formula & space group & method & ρ_calc [g/cm3] & E_hull (compound itself excluded from the hull) [meV atom⁻¹] & energy of cohesion [eV/atom] & D(EF) [per eV per atom] \\
\hline
Fe2RhSi & #131 & DFT-r2SCAN & 8.31 & 41 & 5.26 & 0.44 \\